{"formula": "GdCBr", "sg": "C2/m", "xc": "r2SCAN+rVV10", "formation energy from the elements [eV atom⁻¹]": -1.27}
{"formula": "Mn₂O₄H", "sg": "P2₁/m", "xc": "r2SCAN+rVV10", "formation energy from the elements [eV atom⁻¹]": -1.87}
{"formula": "InBa₂BS₅", "sg": "Pmc2₁", "xc": "r2SCAN", "formation energy from the elements [eV atom⁻¹]": -1.52}
{"formula": "Li₄₇N₁₁Te₇", "sg": "Cm", "xc": "r2SCAN", "formation energy from the elements [eV atom⁻¹]": -0.69}
{"formula": "Cu2CdSnTe4", "sg": "I-42m", "xc": "r2SCAN+rVV10", "formation energy from the elements [eV atom⁻¹]": -0.24}
{"formula": "RbFeO₈S₂", "sg": "P2/m", "xc": "r2SCAN+U", "formation energy from the elements [eV atom⁻¹]": -1.35}
{"formula": "V₂SeBr₂", "sg": "P3̄m1", "xc": "r2SCAN+rVV10", "formation energy from the elements [eV atom⁻¹]": -1.14}
{"formula": "Al₈Ag₉Ba₂", "sg": "R3̄m", "xc": "PBEsol", "formation energy from the elements [eV atom⁻¹]": -0.21}
{"formula": "Mn₂NaF₆", "sg": "P4₂/mnm", "xc": "PBE", "formation energy from the elements [eV atom⁻¹]": -2.50}
{"formula": "SnAgCa", "sg": "Pnma", "xc": "r2SCAN", "formation energy from the elements [eV atom⁻¹]": -0.54}
{"formula": "spinel cadmium thiochromite", "sg": "Fd3̄m", "xc": "r2SCAN+rVV10", "formation energy from the elements [eV atom⁻¹]": -1.02}
{"formula": "Zr2Co3Bi2", "sg": "P-4m2", "xc": "r2SCAN", "formation energy from the elements [eV atom⁻¹]": -0.12}
{"formula": "Cs3AcI6", "sg": "R-3c", "xc": "PBE", "formation energy from the elements [eV atom⁻¹]": -1.60}
{"formula": "VIn₂CsS₄", "sg": "I4̄2m", "xc": "PBE", "formation energy from the elements [eV atom⁻¹]": -0.76}
{"formula": "MoFeCl₄", "sg": "I4/m", "xc": "r2SCAN+U+rVV10", "formation energy from the elements [eV atom⁻¹]": -1.03}
{"formula": "Os₂FeO₆", "sg": "C2/m", "xc": "r2SCAN+U", "formation energy from the elements [eV atom⁻¹]": -1.31}